With ωB97X-D3(BJ), we obtain for gaseous C2HCl3⁺ (doublet, cation of: trichloroethylene) a Hirshfeld spin population on the CH group of 0.31 and a Hirshfeld spin on the C not bound to H of 0.21. Calculations on gaseous C2HF3⁺ (doublet, cation of: trifluoroethylene) with ωB97X-D3(BJ) yield a Hirshfeld spin population on the CH group of 0.43 and a Hirshfeld spin on the C not bound to H of 0.27. With ωB97X-D3(BJ), we obtain for gaseous NHiPr (name: isopropylaminyl radical) a Hirshfeld spin population on the CH group of 0.09 and a Hirshfeld spin population on the NH group of 0.85. With ωB97X-D3(BJ), we obtain for gaseous iPrOH⁺ (doublet, cation of: isopropanol) a Hirshfeld spin population on the CH group of 0.22 and a Hirshfeld spin population on the OH group of 0.33.